Formula; Space group; Method; Computed lowest direct bandgap [eV]
C3H9Br2ITe; C2/c; BEEF-vdW; 2.202
Cu₂AlBSe₄; Ama2; PBEsol0; 1.650
YLuCd₂P₂O₂; P2/m; r2SCAN; 1.102
Cu₂ZnY₂S₅; Cm; PBEsol; 1.290